Task: estimate the hybrid DFT (HSE06) result for rhombohedral O12 Sc6 Te1 (R-3).
Answer: electronic contribution to the dielectric constant 4.02, index of refraction (n) 2.01, refractive index anisotropy (Δn) 0.035, R (below Eg) 0.112 and electronic polarizability αe 25.9 Å³ per formula unit